DFT results

- Cu2SbAsS8 (space group C2): rVV10 theoretical energy band gap 0.54 eV
- AgCu8 (space group I4/mmm), (001)-plane biaxial strain: +2.4%: GGA-PBEsol theoretical energy band gap 0.00 eV